Na2LaFe3O9 (P-3m1); r²SCAN; volume: 10.6 Å³/atom
CsNaFe2O4 (C2221); r²SCAN; largest atomic moment: 3.49 μB; magnetisation: 0.00 T; lead of parallel spins over the best other order: -468 meV per magnetic atom
Ca3Mg2B14 (I4/mmm), no spin; r²SCAN; shear modulus: 86 GPa; Young's modulus: 207 GPa
Tl2Hg2CdTe4 (Cc); r2SCAN+rVV10; shear modulus: 12 GPa; Young's modulus: 32 GPa
ScCuSi (P6_3/mmc); r²SCAN; density: 4.77 g/cm³; energy above competing phases: 40 meV/atom; cohesive energy: 4.85 eV/atom; states at Fermi level: 0.39 per eV per atom; vs observed: ScCuSi (TiNiSi type, Pnma): density 4.81 g/cm³ (X-ray density, X-ray diffraction)
Na3Al2Sn2Sb (Cmcm); r2SCAN+rVV10; volume: 25.8 Å³/atom
Rb3CrS4 (Ccc2); r²SCAN; volume: 31.3 Å³/atom
LiGe2N3 (Imm2); r²SCAN; density: 4.90 g/cm³; cohesive energy: 4.37 eV/atom